Simulation summary

Crystal & Symmetry & Functional & Result & experimental value \\
\hline
monoclinic zirconia & P2$_1$/c & HSE06 hybrid DFT & isotropic shear modulus 95.7 GPa; isotropic Young's modulus 249 GPa; isotropic Poisson's ratio 0.300; elastic constant C11 344 GPa; elastic constant C12 177 GPa; elastic constant C13 106 GPa & shear modulus = 96.3 GPa (monoclinic, polycrystal, 298 K), Young's modulus = 245 GPa (monoclinic), Poisson's ratio = 0.3 (monoclinic, ceramic) \\
2H-tin disulfide & P-3m1 & r2SCAN+D3 & volume 23.0 Å³ per atom & - \\